[r²SCAN] hexagonal TaN (tantalum(III) nitride) [#187], freestanding (0001) thin film (t = 0.72 nm), 5 atomic layers, Ta-terminated on both sides, T = 300 K, transport along [1-100] (remark: not checked against measurements; magnetic here, unlike the bulk, perhaps spuriously; functionals differ widely on its moments; another spin state competes): ballistic conductance per unit width G/W = 5.95 G₀/nm, ballistic conductance per unit cross-sectional area = 0.639 ×10¹⁵ S/m², ballistic G/A as a fraction of the bulk value = 17.8, fraction of bulk conductivity at the same constant scattering time = 18.2, majority-spin fraction of the ballistic conductance = 20 %
[scalar-relativistic r2SCAN] He + Ti system (two neutral atoms in free space), spin-polarized (unrestricted), lowest state found: Nα − Nβ at R = 0.6 Å = 2, Nα − Nβ at R = 0.7 Å = 2, Nα − Nβ at R = 0.8 Å = 2, Nα − Nβ at R = 0.9 Å = 2, Nα − Nβ at R = 1 Å = 2, Nα − Nβ at R = 1.1 Å = 4
[r2SCAN+rVV10] clean platinum (111) surface, reaction Hf(NMe2)4 → C8H23HfN4* + H* (by C-H scission; Hf(NMe2)4 = tetrakis(dimethylamido)hafnium) at a full inhibitor layer of acetylacetone (enol) (bound by Hacac → C5H7O2* + ½ H2; 2.4 per nm²), 1.67 nm² of surface per supercell: atoms-in-molecules (AIM) charge of the reacting C atom at the transition state = 0.51 e, atoms-in-molecules (AIM) charge of the reacting H atom at the transition state = -0.02 e
[scalar-relativistic r2SCAN] Mg + Hf system (two neutral atoms in free space), lowest-energy electronic state found: HOMO energy at 0.6 Å = -3.44 eV, HOMO energy at 0.7 Å = -4.52 eV, HOMO energy at 0.8 Å = -3.99 eV, HOMO energy at 0.9 Å = -3.20 eV, HOMO energy at 1 Å = -3.51 eV, HOMO energy at 1.1 Å = -3.62 eV
[GGA-PBEsol] hydroxylated (111) surface of bixbyite In2O3 with a bridging OH density of 3.4 nm⁻², band of the O-H stretch of weakly hydrogen-bonded OH bonded to three In (the higher in wavenumber of 2 such; one mode per cell) at the reacting site after the step O-H* + HfCl4 → O-HfCl3* + HCl, computational cell 1.8 nm² in area (remark: such values missed their lab check in r2SCAN+rVV10; the product may have lower forms): harmonic frequency = 3436 cm^-1
[r²SCAN] amorphous In-Ga oxide (In:Ga = 1:5), Ga atom (neighbours O at 1.87, 1.91, 2.00 and 2.09 Å; H at 1.59 Å; nearest metal Ga at 3.01 Å; 1.59 Å from the defect) at an O vacancy holding two H (charge 0; as two H on metals; the missing O was bonded to 1 In and 3 Ga; nearest metals Ga at 2.1 Å, Ga at 2.1 Å, In at 2.3 Å, Ga at 2.8 Å and In at 3.5 Å) (remark: not checked against measurements; a learned potential made the glass; with the core hole its sign may differ): Ga 1s XPS binding energy shift (initial-state approximation) referenced to the mean of all Ga sites in the defect-free film = -0.30 eV, initial-state contribution to the Ga 1s binding energy shift, referenced to the same atom with no defect present = -0.45 eV
[RPBE//rev-vdW-DF2] reaction Ru(acac)3(g) + 24 N2O(g) → Ru(s) + 15 CO2(g) + 21/2 H2(g) + 24 N2(g), acac: acetylacetonate (remark: this method missed its lab check, putting depositions too far uphill): E_elec(products) − E_elec(reactants) = -55.82 eV, reaction free energy ΔG(T = 200 °C, pi = 1 bar for each gas) = -75.03 eV, reaction free energy ΔG(T = 300 °C, pi = 1 bar for each gas) = -78.38 eV, reaction free energy ΔG(T = 400 °C, pi = 1 bar for each gas) = -81.79 eV
[CCSD(T)//ωB97X-D3(BJ)] gas-phase dissociative ionization e⁻ + Mg(SMe)2 → Mg(SMe) + SMe⁺ + 2 e⁻ (remark: not checked against measurements): 0 K thermochemical threshold energy = 12.45 eV